First-principles data

We ran DD-r2SCAN on La incorporated on the Zr sublattice adjacent to a F interstitial in monoclinic ZrO2 (most stable geometry for each charge state) (remark: not checked against measurements) and found that its minimum eigenvalue of the elastic dipole tensor P(q = -2), electron chemical potential at the VBM (positive for a defect that expands the host) is 17.2 eV, its intermediate principal value of the elastic dipole tensor (positive = expansive) for charge state -2, Fermi level at the VBM is 20.3 eV and its maximum eigenvalue of the elastic dipole tensor Pij for q = -2 and EF = E_VBM (positive = expansive) is 28.2 eV.
We ran r2SCAN+rVV10 on a Co atom (bonded to 5 C, and to 4 Mo of the surface) of intact adsorbed CoCp2 on adsorbate-free Mo(110) (coverage 0.89 × 10¹⁴ cm⁻²) (remark: partly dissociated, with a bond stretched by over 18%) and found that its smallest bond length d(Co–C) is 1.93 Å, its longest Co–C bond is 2.21 Å, its closest Co–Mo contact distance to the surface is 2.34 Å, its longest Co–Mo bond length to the surface is 2.88 Å and its vertical offset Δz from the highest non-H atom of the pre-adsorption surface is 1.8 Å.
We ran r2SCAN+rVV10 on a loss peak (mostly the O-H stretch of hydrogen-bonded OH bonded to Hf) in the infrared difference spectrum (after less before, reacting groups only, field normal to the surface, 20 cm-1 line width) of the step O-H* + MoO2Cl2 → O-MoO2Cl* + HCl on OH-terminated amorphous HfO2 (6.7 OH nm⁻²) (in-plane cell area of 1.2 nm²) (remark: not checked against measurements; one small patch, and a learned potential made the glass; the product may have lower forms) and found that its IIR lost per cell (one line of equal height) is 29 km/mol.
When RuCp2 adsorbed on hydroxylated α-Al2O3(1-102), with 4.1 terminal OH and 4.1 bridging OH per nm² (coverage 0.82 per nm², intact) is calculated with ωB97M-V//r2SCAN+rVV10 (remark: not checked against measurements), the adsorption energy, negative when adsorption is favourable is -0.84 eV.
When As incorporated on the C sublattice in Si2CN4 (#41) is calculated with HSE06 (remark: a lower state may be missing; a charge may not be stable; the carriers may be the host's own; the host's gap may be too narrow; this method missed its lab check), the (+1/0) charge transition level above the VBM is 0.09 eV.
When an O atom (bonded to 2 In and 1 Ga; 3.99 Å from the defect) at interstitial H (charge -1; as a hydroxyl; nearest metals Zn at 2.2 Å, Zn at 2.4 Å, Zn at 2.5 Å, In at 3.0 Å and In at 3.1 Å) in amorphous oxide with a metal composition of In:Ga:Zn = 3:2:1 is calculated with HSE06 on r2SCAN geometries (remark: such values missed their lab check; a learned potential made the glass; the structure isn't a minimum in HSE06; it may ionize in a larger cell; metals trap two of the electrons, and in HSE06 such forms are almost never as stable as charge +1), the ¹⁷O C_Q is 5.60 MHz.
When HCO adsorbed on Ir(211) precovered with 1.6 (Cp) per nm² (1.82 nm² cell) is calculated with rev-vdW-DF2 (remark: this method missed its lab check on clean surfaces), the formation energy w.r.t. CH4(g) + H2O(g) + H2(g) is 0.69 eV.
When the reaction La-O-H* + Sn(NMe2)4 → La-O-Sn(NMe2)3* + HNMe2 (next cycle's ligand exchange; following O-H* + LaCp3 → O-La(C5H5)2* + CpH and then O-La(C5H5)2* + H2O → O-La(C5H5)(OH)* + CpH and then O-La(C5H5)(OH)* + H2O → O-La(OH)2* + CpH; the grafted La is bonded to two O and two OH of the surface) on α-cristobalite SiO2(101) with 4.9 single silanols per nm² (1.63 nm² cell) is calculated with r2SCAN+rVV10 (remark: not checked against measurements; the reference surface relaxed to a lower form; the starting fragment isn't quite the equation's), the binding energy of the reactant to the surface (negative if bound) is -1.99 eV, the ΔE_rxn (separated reactants → separated products) is -1.31 eV, the energy change on going from infinitely separated reactants to surface-bound products, before any desorb is -2.24 eV and the ΔE_des (gaseous product) is 0.93 eV.
We ran RPBE//rev-vdW-DF2 on atomic O adsorbed on Rh(111) precovered with 11.9 F per nm² (1.01 nm² cell) (remark: the same calculation in rev-vdW-DF2 missed its lab check on clean surfaces) and found that its formation energy referenced to gas-phase H2O and H2 is 1.60 eV and its ΔΔE_ads vs. clean surface (positive = weaker binding) is 0.99 eV.
When SrTiO3 (perovskite, 8 f.u.) with 1 Bi-for-Sr and 1 Na-for-Sr substitutions (most stable configuration found, fully relaxed, P1 symmetry, pseudocubic a ≤ b ≤ c) is calculated with PBEsol (remark: not checked against measurements; functionals give different space groups; the cell is polar, so this may be a frozen ferroelectric's response; omits the quantum motion that keeps real SrTiO3 non-polar; includes local shifts around the defects), the ionic polarisation (point-charge model, formal valences) is 26.4 μC cm⁻².
When a single Sn-for-Mo substitution 0.1 Å deep in the Mo/Si-terminated (110) slab of tetragonal MoSi2 (Sn displaced from the lattice site after relaxation) is calculated with RPBE on rescaled rev-vdW-DF2 geometries (remark: the same calculation in rev-vdW-DF2 missed its lab check on pure metals), the substitution energy referenced to solid α-Sn and solid Mo is 1.45 eV and the energy of segregation from the corresponding site 4.6 Å deep to this site (negative if favorable) is -4.17 eV.
We ran TASK on a near-interface Ge dangling bond with three Ge back-bonds at GeO2/Ge(111) (at a depth of 0.8 Å in the Ge from interface 2) (remark: one site in one model; the same calculation in HSE06 failed its lab check on Si and SiC) and found that its effective U for charge state 0 is 0.53 eV.
We ran HSE06 (partly with r2SCAN force constants) + T-matrix and Boltzmann transport on Sb incorporated on the Zn sublattice in GaInZnO4 (#160) (single-mode RTA at T = 300 K, ordered approximant, net defect charge +1 e, 1×10²⁶ defects/m³, e-ph scattering omitted) (remark: the same calculation in r2SCAN missed its lab check on dopants that give free carriers; the defect's scattering is probably a little low; the real, disordered material conducts heat much less well) and found that its frequency below which phonons contribute 50% of κL is 2.5 THz.
We ran r²SCAN on an O vacancy with added N near the interface of amorphous HfO2 on amorphous SiO2 (model 2) (1.0 Å into the amorphous HfO2 from interface 1) (remark: one site in one model; a metastable level in HSE06; includes a wider rearrangement of the stack; an unsure charge correction; the same calculation in HSE06 missed its lab check) and found that its +4/+3 trap level above the valence band edge of amorphous HfO2 is 1.17 eV.
When a C atom (bonded to 3 Si at 1.86 to 1.95 Å and 1 P at 1.89 Å; bonded to the added P; 1.4 Å into the 4H-SiC from the interface at the Si face (0001) of 4H-SiC) at a Si dangling bond (backed by three C) with P in place of the Si (charge 0; 0.6 Å into the 4H-SiC from the interface at the Si face (0001) of 4H-SiC) in a stack of SiO2 on 4H-SiC(0001) and (000-1) is calculated with PBEsol ΔSCF on HSE06 geometries (remark: atoms' shifts narrowly missed their lab check; one small model of the interface), the C 1s binding energy minus its average over interior sites of the 4H-SiC without the defect is 0.48 eV, the initial-state part of ΔEB(C 1s) w.r.t. the mean EB of interior sites in 4H-SiC with the defect absent is 0.53 eV and the final-state shift ΔE_final(C 1s) vs. the mean line inside defect-free 4H-SiC is -0.05 eV.
When o-ZrO2 (Pca2_1) anion-doped with Se on 1.56% of the anion sublattice (Pbcm-mediated uniform switching, O displaced through the metal planes, Zr32O63Se supercell, no external stress) is calculated with r²SCAN (remark: not checked against measurements), the ferroelectric switching energy barrier is 119.8 meV per formula unit, the energy difference between the reversed and initial states at fixed dopant positions is 0.1 meV per formula unit and the switched charge density along c divided by two (Ps) is 64.5 μC cm⁻².
When a substitutional Ga atom adjacent to a Mn interstitial in diamond cubic Si (charge +1, spin 5/2, about C3v symmetry, nucleus: Si with 4 Si at 2.35 to 2.36 Å, 4.62 Å from the atom with the most spin, mean of 3 alike) is calculated with DD-PBE0 on HSE06 geometries, the Voronoi atomic spin population ρ is 0.009 electrons.
When an In atom (in a molecule with no bond to the surface; bonded to 3 C) of intact adsorbed InMe3 on Ru(0001) with 1 ML of H in fcc sites (coverage 0.99 × 10¹⁴ cm⁻²) is calculated with RPBE ΔSCF on r2SCAN+rVV10 geometries (remark: not checked against measurements; a charge-transfer final state, so the main line may lie higher), the work-function-corrected In 3d5/2 core-level shift relative to In bonded to 3 C in gaseous InMe3 (adsorbate-free surface Φ added) is -2.09 eV.
When the aqueous species Mn(C3H4N2)2(H2O)5²⁺ (pentagonal bipyramidal, sextet, ligand bound by 2 ring N, protonated at ring N ×2; ligand, in any protonation state: pyrazole) is calculated with B3LYP-D4/C-PCM with no outer waters, the Mn–N_ring bond distance is 2.177 Å, the distance from Mn to the nearest coordinated water oxygen is 2.308 Å and the d_max(Mn–OH2) is 2.394 Å.
When He_i diffusion in WSi2 (#139) is calculated with r2SCAN+rVV10 on rescaled r2SCAN geometries (remark: not checked against measurements), the Em (3D diffusion, without ZPE) is 1.46 eV and the migration energy Em for three-dimensional diffusion including r2SCAN ZPE is 1.44 eV.
We ran r²SCAN on Al2SSe2 monolayer, α-In2Se3 structure, sulfur-aluminum-selenium-aluminum-selenium from the bottom (the polar form is the one with its fourfold metal below, in a form with sixfold metals and the middle anion off-centre, on its own relaxed lattice) (remark: not checked against measurements) and found that its energy relative to the polar form is 110.61 meV per 5-atom cell.